Formula; Symmetry; System; Method; Remark; Result
Bi-doped Σ9 (114)[11̄0] symmetric tilt grain boundary in bcc Mo; -; solute on the Mo site 1.3 Å away from the interface plane, boundary area of 0.84 nm² per solute atom; r2SCAN; this method missed its lab check; segregation energy relative to a substitutional site in bulk Mo (negative = favorable segregation) -0.75 eV
diamond (C); -; vacancy-Mg pair (V_C–Mg_C), charge +1, spin 3/2, about C2h symmetry, nucleus: C with 4 C at 1.54 to 1.56 Å, 4.46 Å from the atom with the most spin, mean of 8 alike; r²SCAN on HSE06 geometries; "a state with opposed spins is lower; the ground state is unsure"; atomic spin population (Voronoi partitioning) 0.020 electrons
Ta; Im3̄m; N at a vacancy trap site, exposed to N₂ gas at 1 bar, equilibrium vacancy population, compound formation suppressed; r²SCAN+rVV10 on rescaled r²SCAN geometries; "not checked against measurements; beyond the dilute limit, so only a formal value"; "common logarithm of the equilibrium N-to-host atom ratio in solid solution at 100 °C -0.2; common logarithm of the equilibrium N-to-host atom ratio in solid solution at 400 °C -1.5"
Ni₂Al₃ intermetallic; P3̄m1; vanadium-for-Al substitution, most favorable crystallographically distinct site; optB86b-vdW on r²SCAN geometries; -; magnetic moment on the V atom 0 μ_B
niobium nitride NbN; P6̄m2; Cd dissolved, Δμi ≤ 0 and vacancy E_f ≥ 0 as the only bounds on the rich limits, no limits from other compounds; RPBE on r²SCAN geometries; "the same calculation in r2SCAN missed its lab check; a structure wasn't relaxed in its final electronic state"; "Q (V_Nb mechanism, equilibrium, Nb-rich, from the most stable site) 5.45 eV; N-rich equilibrium activation enthalpy of diffusion via V_Nb, with its most stable site as the zero of energy 3.54 eV"
m-HfO₂; -; H-W pair (Hᵢ–W_Hf), M_tot = 0 μ_B at q = +3, M_tot = 1 μ_B at q = +2; HSE06 + one-dimensional multiphonon theory; "the pair isn't bound at some charges; from an extrapolated curve; other routes probably dominate; such values missed their lab check badly, and real capture can be far faster"; "direct multiphonon-emission cross section for conduction-band electron capture at room temperature, q = +3 2.6e-23 cm²; direct multiphonon-emission cross section for conduction-band electron capture at 150 K, q = +3 5.1e-24 cm²; direct multiphonon-emission cross section for conduction-band electron capture at 450 K, q = +3 3e-22 cm²; direct multiphonon rate coefficient for electron capture at room temperature into the defect with initial charge q = +3 2.4e-16 cm³/s; Ea of the electron capture cross section around 300 K, defect initially in charge state +3 0.12 eV"
Ni(CH₂CHCH₂)₂_ad → Ni(CH₂CHCH₂)(CH₂CCH₂)_ad + H_ad on δ-Ni₂Si (100) (Ni-terminated, axes b < a < c); -; -; rev-vdW-DF2; this method puts whole depositions too far uphill; reaction energy E_rxn, non-interacting separate adsorbates 0.39 eV
Mg substituting for Al at the Σ3 (111)[1-10] symmetric tilt grain boundary in CsCl-type RuAl; -; one solute atom per 0.62 nm²; r2SCAN; not checked against measurements; ΔE_seg for the lowest-energy segregation site, bulk RuAl substitutional reference (negative = attractive) -1.07 eV
α-Al2O3; R-3c; La on Al's site next to Si on Al's site, in its lowest form at each charge; r2SCAN; not checked against measurements; "charge-state -1 relaxation volume, Fermi level pinned to the valence band edge 28.4 Å³; V_rel (q = -1, EF = CBM) 20.5 Å³; dΔE_f/dε for (001) in-plane biaxial strain (positive in tension), q = -1, εF = 0 at the VBM -938 meV/%; strain sensitivity of the defect formation energy under [100] uniaxial tensile stress, signed minimum over orientations (q = -1, Fermi level at VBM) -359 meV/%; max ∂E_form/∂ε for [100] uniaxial stress, tension positive, maximum taken over orientations, charge state q = -1, εF = VBM -294 meV/%"
a single Pd adatom at an A step (with a square microfacet) of Cu(111); -; -; r²SCAN+rVV10; -; adatom energy at the step bottom relative to the terrace -0.880 eV
HfZrO4; Pc; Al on Zr's site next to Si on Hf's site, polar orthorhombic phase, Hf and Zr in alternate (001) planes, charge 0, spin 1/2, about C1 symmetry, nucleus: Si with 6 O at 1.74 to 1.86 Å, part of the defect, 1.79 Å from the atom with the most spin; PBEsol on HSE06 geometries; "a lower, rearranged state exists; the isotropic part lacks core polarization"; "Fermi-contact hyperfine coupling a for silicon-29 26.1 MHz; ²⁹Si dipolar hyperfine coupling T (A∥ = a_iso + 2T) -0.47 MHz"
the reaction H2* + Cl* → HCl* + H* on Al/Rh-terminated RhAl(110) precovered with 6.9 Cl per nm²; -; 1.01 nm² cell; rev-vdW-DF2; this method missed its lab check on clean surfaces' barriers; "E_act vs. separately adsorbed reactants 1.01 eV; ΔETS relative to the clean surface (gas-phase reference for both) 0.27 eV"
OH-terminated α-cristobalite SiO₂(101) with 4.9 single Si-OH groups per nm²; -; band of the torsion of OH bonded to Hf (one mode per cell) at the reacting site after the step O-HfCl(OH)2* + H2O → O-Hf(OH)3* + HCl (earlier: HfCl4 binds at O-H and loses Cl as HCl, then H2O replaces the grafted group's Cl with OH, releasing HCl (twice)), simulation cell of 1.6 nm²; rev-vdW-DF2; "not checked against measurements; the product may have lower forms; less sure, as it couples to atoms that were held"; IR intensity per cell with the field normal to the surface 21 km/mol
zinc selenide ZnSe; -; Ag-for-Zn substitution (Ag_Zn), M_tot = 1 μ_B at q = 0, M_tot = 0 μ_B at q = -1; HISS; such values missed their lab check; "classical (Franck-Condon) emission energy for radiative electron capture at charge 0 2.20 eV; vertical excitation energy from the defect level to the CBM, initial charge state -1 2.60 eV; vertical emission energy for radiative hole capture at charge state -1 0.27 eV; E_opt (vertical), hole photoionization to the valence band from charge 0 0.66 eV"
β-Ga₂O₃ (010) surface without adsorbates; -; "surface O atom (bonded to 2 Ga, and to Si of the adsorbate; 0.2 Å above the adsorbate-free surface's top heavy atom) beside reacted SiMe2(NMe2)2 (split into C4H12NSi (on Ga and O) and C2H6N (on Ga)), adsorbed at an areal density of 0.73/nm²"; r²SCAN+rVV10; "the surface is metastable, as it has a lower form; other products may be lower"; "length of the shortest oxygen–gallium bond 1.95 Å; longest O–Ga bond length 2.16 Å; r(O_surf–Si_ads) 1.67 Å"
Si₀.₅Ge₀.₅(100)(2×1) surface with one chlorine atom bonded to each end of every dimer; -; "surface Si atom (bonded to Ge and Si, and to 2 O of the adsorbate; 2.9 Å below the adsorbate-free surface's top heavy atom) beside reacted O3 (split into 2 × O (on Si) and O (on Ge and Si)), adsorbed at an areal density of 0.82/nm²"; r²SCAN+rVV10; "one random arrangement of the alloy; other products may be lower"; "Si-Ge bond distance 2.33 Å; silicon–silicon bond length 2.38 Å; length of the shortest silicon–oxygen bond to the adsorbate 1.62 Å; max. Si-O bond length (substrate-adsorbate) 1.63 Å"
reaction SiH₂Cl₂* → SiH₂Cl* + Cl* on Si-terminated IrSi(011) (axes b < a < c) precovered with 5.1 F per nm²; -; A = 1.57 nm²; rev-vdW-DF2; "this method missed its lab check on clean surfaces' barriers; only an estimate, as no saddle converged; the clean surface's value is doubtful; it binds differently on the clean surface"; ΔETS relative to the clean surface (gas-phase reference for both) 0.53 eV
wurtzite AlN; P63mc; Pt on Al's site, charge -1, spin 1, about Cs symmetry, nucleus: Al with 4 N at 1.85 to 1.90 Å, 3.1 Å from the atom with the most spin, mean of 2 alike; r²SCAN on HSE06 geometries; -; "²⁷Al nuclear quadrupole coupling constant (NQCC) -4.59 MHz; atomic spin population (Voronoi partitioning) 0.012 electrons"
Zr(C₂H₄)Br₃(ads) → ZrBr₃(ads) + C₂H₄(ads) on Al-terminated ZrAl3-type ZrAl₃(110); -; -; harmonic transition-state theory on RPBE//rev-vdW-DF2; -; "log10(k1/s⁻¹), forward step, T = 200 °C 6.2; log10(k1/s⁻¹), forward step, T = 300 °C 7.4; log10(k1/s⁻¹), forward step, T = 400 °C 8.3; log10(k_rev/s⁻¹) at 300 °C, per site at unit coverages 9.3"
aqueous Ga-O scission with H₂O₂ as the etching species (no O-O cleavage, GaF₂(H₂O)-OGa(OH)₂(H₂O) cluster for Ga₂O₃); -; explicit solvation by 3 further H2O, 1 mol dm⁻³ etchant, mechanism in which the metal first coordinates the new ligand; ωB97M-V/SMD//B3LYP-D4; "this method missed its lab check; the metal has fewer neighbors than in many solids, so may react far more easily than its film; the metal may hold too few waters; ωB97M-V's barriers on metals are below measured ones; forms with a further bridge, which can be much lower, were left out"; "largest free energy barrier at 25 °C measured from the reactants or any preceding minimum 43.8 kJ/mol; log10(k_Eyring/s⁻¹) per bond at 25 °C with 1 mol/L etchant 5.1"
zircon (ZrSiO₄); -; H-vacancy pair (Hᵢ–V_O), charge 0, spin 1/2, about Cs symmetry, nucleus: O with 1 Si at 1.63 Å and 2 Zr at 2.09 to 2.27 Å, 5.83 Å from the atom with the most spin; r²SCAN on HSE06 geometries; this charge is never the stable one; "¹⁷O quadrupole coupling constant -2.76 MHz; atomic spin population (Voronoi partitioning) 0.009 electrons"
NO on the Si/Ti-terminated (0001) surface of Ti₅Si₃; -; -; optB88-vdW//rev-vdW-DF2; "the same calculation in rev-vdW-DF2 missed its lab check; the program warned about an electronic state"; "E_ads (negative if bound) -4.68 eV; formation energy referenced to gas-phase NH₃, H₂O and H₂ -0.58 eV"
heavily doped GaP (F-43m) with 3.12% substitution of P by Ge ([Ge] = 7.7×10²⁰ cm⁻³); -; neutral dopants in a periodic supercell, undoped r2SCAN lattice parameters, without SOC; HSE06 on r²SCAN geometries; not checked against measurements; Fermi level position below the valence band maximum of the undoped host at the same hole concentration with a jellium background 0.223 eV
indium phosphide InP; -; S-Be pair (S_P–Be_In), charge 0, atom: Be with 3 P at 2.22 Å and 1 S at 2.36 Å, part of the defect; r²SCAN ΔSCF; "such values missed their lab check, which had only other elements; one k-point can split like atoms by about 0.3 eV; functionals differ on Be's initial-state shifts"; "initial-state component of the Be 1s XPS chemical shift, referenced to beryllium substituting for indium in the -1 charge state 0.58 eV; core-hole screening contribution to the Be 1s binding-energy shift with respect to substitutional Be_In with charge -1 0.19 eV"